First-principles data

[MS2] B4FeNi2Os in Pm (remark: doubtful: it includes the strain energy of another functional's geometry): enthalpy of mixing ΔH_mix from the Pm end members OsFe3B4 and OsNi3B4 = 16.64 meV atom⁻¹